Calculated properties

O vacancy near the amorphous HfO2/amorphous SiO2 interface (model 2), 1.0 Å into the amorphous HfO2 from interface 1, total charge 0, reaction: the O vacancy + H2 → 2 H on its cations | r2SCAN+rVV10 (remark: one path at one site in one model; the H2 is bound to the site; the start is hardly a minimum; not checked against measurements) | energy of the initial state relative to the neutral site alone and H2 in the gas 0.40 eV